DFT results

| Formula | Symmetry | Case | Functional | Elastic strain energy [meV/atom] | Average in-plane stress (tensile positive) [GPa] |
|---|---|---|---|---|---|
| BCo6Hf2 | #225 | (001) plane strained biaxially by +1.5% | PBEsol | 4.870 | 4.701 |